Simulation summary

1. beta-SrCN2 [R-3m]: derived from diffusion Monte Carlo on cohesion (with LDA's fixed nodes) and from the RPA on formation and cohesion (on r2SCAN's orbitals) RPA underestimate of E_coh 0.27 eV atom⁻¹
2. H3OI [R3m]: derived from diffusion Monte Carlo on cohesion (with LDA's fixed nodes) and from the RPA on formation and cohesion (on r2SCAN's orbitals) RPA underestimate of E_coh 0.15 eV atom⁻¹
3. Al5O3N3 [Pmm2]: derived from diffusion Monte Carlo on cohesion (with LDA's fixed nodes) and from the RPA on formation and cohesion (on r2SCAN's orbitals) RPA underestimate of E_coh 0.25 eV atom⁻¹
4. TeO3 [R-3c]: derived from diffusion Monte Carlo on cohesion (with LDA's fixed nodes) and from the RPA on formation and cohesion (on r2SCAN's orbitals) RPA underestimate of E_coh -0.14 eV atom⁻¹
5. monoclinic As2Se3: derived from diffusion Monte Carlo on cohesion (with LDA's fixed nodes) and from the RPA on formation and cohesion (on r2SCAN's orbitals) RPA underestimate of E_coh 0.11 eV atom⁻¹
6. ordered CaSe0.2S0.8 [I4/mmm]: derived from diffusion Monte Carlo on cohesion (with LDA's fixed nodes) and from the RPA on formation and cohesion (on r2SCAN's orbitals) RPA underestimate of E_coh 0.24 eV atom⁻¹
7. cyclodecasulfur (S) [C2/c]: derived from diffusion Monte Carlo on cohesion (with LDA's fixed nodes) and from the RPA on formation and cohesion (on r2SCAN's orbitals) RPA underestimate of E_coh 0.12 eV atom⁻¹
8. Na2C2O4 [P21/c]: derived from diffusion Monte Carlo on cohesion (with LDA's fixed nodes) and from the RPA on formation and cohesion (on r2SCAN's orbitals) RPA underestimate of E_coh 0.23 eV atom⁻¹